DFT results

crystal  symmetry  case  theory  remark  result
Mg2PdO4  #74  neutral V(Mg) (4-fold site), 56-atom supercell, elemental reference states  GGA-PBEsol  -  ΔE_f 7.72 eV
NbRhPtZn  #119  neutral Rh(Zn), calculated in a cell of 32 atoms  r2SCAN+SOC  -  N(E) within ~0.4 eV of E_F 0.414 states/eV per atom
Zr3IrN  #63  neutral V(Ir), calculated in a cell of 30 atoms  r²SCAN  -  N(E) within ~0.4 eV of E_F 0.611 states/eV per atom
PdNi3Au3In3  #156  -  optB88-vdW  -  N(E) within ~0.4 eV of E_F 0.545 states/eV per atom
Ti9Al3CN2  #164  -  GGA-PBEsol  -  N(E) within ~0.4 eV of E_F 0.881 states/eV per atom; Ti3AlN–Ti3AlC mixing energy (Pm-3m endmembers as reference) -0.629 meV atom⁻¹
InGaAl3P5  #1  Cd(Al) (site 2 of 3), 1 of 12 replaced  mBEEF  doubtful: it includes the strain energy of another functional's geometry  substitution energy 2.30 eV
Hf3Sb  #1  Sn(Sb), 1 of 8 replaced  PET-OMat-S (machine-learned potential)  -  substitution energy 0.52 eV
Ga2PAs  -  (110) film, about 10 Å thick, with N for the outermost As  GGA-PBEsol  doubtful: the cells may differ in a second way, such as a distortion that only some of them made, so their differences needn't come from the stated change  E_vac − E_VBM 4.67 eV